HfO2/SiO2 on Si(110), O atom (bonded to 2 Si at 1.62 to 1.63 Å with an angle of 132°; 2.6 Å from the defect's centre; 2.2 Å into the amorphous SiO2 from the SiO2/HfO2 interface nearest the channel's upper face) at an O vacancy (charge 0; 1.0 Å into the amorphous SiO2 from the SiO2/HfO2 interface nearest the channel's upper face) in a stack / PBEsol ΔSCF on HSE06 geometries (remark: atoms' shifts narrowly missed their lab check; one small model of the interface) / O 1s binding energy shift with respect to the average peak position within the amorphous SiO2 on top of the channel without the defect -0.10 eV / initial-state ΔE_B of O 1s relative to the mean line in amorphous SiO2 on the channel's upper surface without the defect 0.09 eV / screening contribution to the O 1s CLS vs. the mean line in defect-free amorphous SiO2 on the upper face of the channel -0.19 eV
ZnTe:Cl (F-43m, [Cl] = 1.1×10²¹ cm⁻³, 6.25% of the Te sublattice), without spin-orbit coupling, r2SCAN+rVV10 cell size and shape kept as before doping, periodically spaced neutral dopants / TASK on r2SCAN geometries (remark: not checked against measurements; the sampled k-points may miss some valleys) / E_F − E_C (undoped host with the same number of electrons in jellium) 0.592 eV
tantalum boride TaB2 in P6/mmm, Cl bound to the Ta vacancy, Cl adjacent to 10 B and 2 Ta / DFT (r2SCAN) (remark: not checked against measurements; the real crystal is probably full of vacancies, unlike this ideal one; the small cell strains the interstitial, raising its energy) / ZPE-uncorrected E_bind(Cl_i–vacancy) with attraction taken as positive 4.35 eV / E_bind(Cl_i–vacancy) incl. ZPE (attraction positive) 4.38 eV
amorphous Ga-Zn oxide (Ga:Zn = 1:1), O atom (bonded to 1 Ga and 3 Zn; 2.82 Å from the defect) at an O vacancy holding one H (charge +1; as H on metal; the missing O was bonded to 2 Ga and 1 Zn; nearest metals Ga at 1.5 Å, Ga at 2.1 Å, Zn at 2.3 Å, Ga at 3.3 Å and Ga at 3.4 Å) / LAK on r2SCAN geometries (remark: such values missed their lab check; a learned potential made the glass) / ¹⁷O quadrupolar coupling constant C_Q -3.38 MHz
buckled-dimer Si0.5Ge0.5(100)p(2×2) surface without adsorbates, surface Si atom (bonded to 2 Ge, and to O and Ru of the adsorbate; 0.1 Å below the adsorbate-free surface's top heavy atom) beside reacted RuO4 (split into ORu (on Ge and Si), 2 × O (on Ge and Si) and O (on Si)), coverage 0.82 × 10¹⁴ cm⁻² / r2SCAN on r2SCAN+rVV10 geometries (remark: one random arrangement of the alloy; other products may be lower) / Bader charge on Si in the ground state 1.32 e / net Bader charge of the core-ionized silicon atom, core-hole charge included 0.71 e
gaseous SiH3(NEt2), name: (diethylamino)silane / binary-encounter-Bethe (BEB) theory on G0W0 levels//ωB97X-D3(BJ) (remark: not checked against measurements) / electron energy E_max at peak ionization cross section 70 eV
ScBr3 adsorbed on Al/Sc-terminated Al3Sc(111) precovered with 16.4 Al per nm², 1.16 nm² cell / rev-vdW-DF2 (remark: the surface itself rearranges) / net Bader charge of the adsorbate -0.75 e / change in work function due to adsorption 0.25 eV / ω_max of the adsorbate (harmonic) 224 cm^-1
an SnS-type monolayer of PbSnSeTe (Sn and Te above, Pb and Se below), in a form with the polar displacement along the diagonal, on its own relaxed lattice / DFT (r2SCAN) (remark: not checked against measurements) / total energy minus that of the polar form 2.53 meV per 4-atom cell
bare In0.5Ga0.5As(110), Cl atom (bonded to Ga of the surface) of reacted SiCl4 (split into Cl3Si (on As) and Cl (on Ga)), coverage 0.69 per nm² / r2SCAN ΔSCF on r2SCAN+rVV10 geometries (remark: its lab check passed, but had no case like this; the alloy is an ordered stand-in; other products may be lower) / Cl 2p3/2 binding energy (referenced to the vacuum level of the adsorbate-free surface, calibrated to one measured line) 202.77 eV
N on O's site near the interface of SiO2 on the polar faces of Al0.25Ga0.75N, 5.5 Å into the amorphous SiO2 from interface 2, the N face, (000-1), of Al0.25Ga0.75N against SiO2, at a site bonded to 2 Si, Fermi level at the VBM of Al0.25Ga0.75N, against N2 molecules and O2 molecules / hybrid DFT (HSE06) (remark: one site in one model; not checked against measurements) / formation energy of the +1 charge state 2.95 eV / formation energy of the 0 charge state 5.44 eV
HfO2(-111) (monoclinic, fluorinated, 18.3 F/nm²), recoil ejection of O from the surface, PKA: O, 3 O-Hf bonds to the surface, depth 1.84 Å below the highest atom, polar angle 50° from the outward normal, random unblocked azimuth, 1.31 nm² cell, 0 K / DFT (r2SCAN) (remark: not checked against measurements) / unrelaxed removal energy of neutral O (all atoms fixed) 9.90 eV
rutile (TiO2), substitutional Ir impurity at the Ti site (Ir_Ti), charge +3, spin 1, about D2h symmetry, nucleus: O with 1 Ir at 1.89 Å and 2 Ti at 2.10 Å, 1.89 Å from the atom with the most spin, mean of 2 alike / hybrid DFT (HSE06) (remark: the ground state is unsure) / p-orbital spin population in the atom's PAW sphere -0.130 electrons